First-principles data

According to hybrid DFT (HSE06), MgLuY in I4mm, #107 has a mean Fermi velocity ⟨v$_{F}$⟩ of 3.077 10⁵ m/s. According to hybrid DFT (HSE06), B11 TiAg in P4/nmm, #129 (remark: doubtful) has a mean Fermi velocity ⟨v$_{F}$⟩ of 5.520 10⁵ m/s. According to optPBE-vdW, VZn in P2$_{1}$/m, #11 (on the lattice of VCu) (remark: doubtful) has a mean Fermi velocity ⟨v$_{F}$⟩ of 2.673 10⁵ m/s. According to N12, L10 AuCu in P4/mmm (remark: doubtful) has a mean Fermi velocity ⟨v$_{F}$⟩ of 9.830 10⁵ m/s. According to DFT-PBEsol, AuPd in I41/amd (on the lattice of PtPd) (remark: doubtful) has a mean Fermi velocity ⟨v$_{F}$⟩ of 3.565 10⁵ m/s. According to HISS+SOC, Ga2Zn in C2/m (remark: doubtful) has a mean Fermi velocity ⟨v$_{F}$⟩ of 15.62 10⁵ m/s. At the hybrid DFT (HSE06) level, L12 TiPd$_{3}$ (+0.75% biaxial strain in the (111) plane) shows a mean Fermi velocity ⟨v$_{F}$⟩ of 3.104 10⁵ m/s, an energy difference ΔE with respect to the unstrained lattice of 1.995 meV atom⁻¹ and an average in-plane normal stress (+ tensile, − compressive) of 2.819 GPa. At the DFT (r2SCAN) level, Pt3Cu in I4/mmm (remark: doubtful) shows a mean Fermi velocity ⟨v$_{F}$⟩ of 2.700 10⁵ m/s. According to N12, Pd$_{2}$InSn in P4/mmm, #123 (remark: doubtful) has a mean Fermi velocity ⟨v$_{F}$⟩ of 7.998 10⁵ m/s. According to DFT (LDA), Zn$_{3}$Si in Cmmm, #65 (on the lattice of Cu3Si) (remark: doubtful) has a mean Fermi velocity ⟨v$_{F}$⟩ of 13.51 10⁵ m/s. According to DFT-PBEsol, LaSn$_{2}$Sb in P4/mmm, #123 (remark: doubtful) has a mean Fermi velocity ⟨v$_{F}$⟩ of 6.423 10⁵ m/s. At the DFT-PBEsol level, YAl$_{2}$ in P6/mmm, #191 shows a mean Fermi velocity ⟨v$_{F}$⟩ of 6.189 10⁵ m/s. According to optB88-vdW, Ti$_{3}$Pd in I4/mmm, #139 has a mean Fermi velocity ⟨v$_{F}$⟩ of 1.871 10⁵ m/s. According to DFT (r2SCAN), LaYCu$_{2}$ in P4/mmm, #123 (remark: doubtful) has a mean Fermi velocity ⟨v$_{F}$⟩ of 4.724 10⁵ m/s. According to DFT (r2SCAN), B2 AlPt (remark: doubtful) has a mean Fermi velocity ⟨v$_{F}$⟩ of 9.709 10⁵ m/s. According to rSCAN, hcp Cd in P6$_{3}$/mmc, #194 (-0.75% uniaxial strain along [11-20]) (remark: doubtful) has a mean Fermi velocity ⟨v$_{F}$⟩ of 12.46 10⁵ m/s. At the DFT-PBEsol level, Au$_{3}$Rh in Pm$\bar{3}$m, #221 shows a mean Fermi velocity ⟨v$_{F}$⟩ of 3.745 10⁵ m/s, an isotropic shear modulus μ (Hill approximation) of 32.37 GPa, a Young's modulus (Voigt–Reuss–Hill average) of 92.09 GPa, an elastic tensor component C$_{11}$ of 218.5 GPa, an elastic tensor component C$_{12}$ of 187.0 GPa and an elastic tensor component C$_{44}$ of 52.21 GPa. According to DFT (LDA), MgScPtRh in F-43m has a mean Fermi velocity ⟨v$_{F}$⟩ of 4.162 10⁵ m/s, an isotropic shear modulus μ (Hill approximation) of 42.17 GPa, a Young's modulus (Voigt–Reuss–Hill average) of 116.2 GPa, an elastic tensor component C$_{11}$ of 179.2 GPa, an elastic tensor component C$_{12}$ of 147.2 GPa and an elastic tensor component C$_{44}$ of 78.83 GPa. At the SCAN level, B2 MnPd in Pm$\bar{3}$m, #221 (-1.2% biaxial strain in the (001) plane) (remark: not the ground state; doubtful) shows a mean Fermi velocity ⟨v$_{F}$⟩ of 5.741 10⁵ m/s. According to HISS, Zr$_{3}$Mg in Pmmm, #47 (remark: doubtful) has a mean Fermi velocity ⟨v$_{F}$⟩ of 2.178 10⁵ m/s. According to HSE03, CdCuZn$_{2}$ in P4/mmm, #123 (remark: doubtful) has a mean Fermi velocity ⟨v$_{F}$⟩ of 13.69 10⁵ m/s. According to r2SCAN+rVV10, GeTe$_{2}$ in P$\bar{3}$m1, #164 (remark: doubtful) has a mean Fermi velocity ⟨v$_{F}$⟩ of 10.17 10⁵ m/s. At the hybrid DFT (HSE06) level, IrRu in Pmmn, #59 (remark: doubtful) shows a mean Fermi velocity ⟨v$_{F}$⟩ of 7.321 10⁵ m/s. According to r2SCAN+SOC, Nb$_{3}$In in P4/mmm, #123 (remark: doubtful) has a mean Fermi velocity ⟨v$_{F}$⟩ of 3.211 10⁵ m/s. At the DFT (r2SCAN) level, Zr$_{3}$Te in Pm$\bar{3}$m, #221 (on the lattice of Ti3Te) (remark: doubtful) shows a mean Fermi velocity ⟨v$_{F}$⟩ of 4.397 10⁵ m/s. At the DFT (r2SCAN) level, Ba$_{3}$La in P$\bar{6}$m2, #187 (on the lattice of Ba3Sr) (remark: doubtful) shows a mean Fermi velocity ⟨v$_{F}$⟩ of 1.609 10⁵ m/s. According to DFT (r2SCAN), Pd$_{2}$AuIn in P4/mmm, #123 (remark: doubtful) has a mean Fermi velocity ⟨v$_{F}$⟩ of 5.652 10⁵ m/s. According to DFT-PBEsol, Pd$_{2}$AgSn in P4/mmm, #123 (remark: doubtful) has a mean Fermi velocity ⟨v$_{F}$⟩ of 6.835 10⁵ m/s. According to DFT (r2SCAN), PtCuAl$_{2}$ in P$\bar{6}$m2, #187 (remark: doubtful) has a mean Fermi velocity ⟨v$_{F}$⟩ of 7.089 10⁵ m/s. According to DFT-PBEsol, CaZn$_{2}$In in Fm$\bar{3}$m, #225 (remark: doubtful) has a mean Fermi velocity ⟨v$_{F}$⟩ of 10.30 10⁵ m/s. According to DFT (r2SCAN), α-Co in P6$_{3}$/mmc, #194 (-2% uniaxial strain along [1-100]) (remark: doubtful) has a mean Fermi velocity ⟨v$_{F}$⟩ of 3.664 10⁵ m/s. At the rSCAN level, Ta$_{2}$WTi in Fm$\bar{3}$m, #225 (on the lattice of Ta2WRu) (remark: doubtful) shows a mean Fermi velocity ⟨v$_{F}$⟩ of 4.943 10⁵ m/s.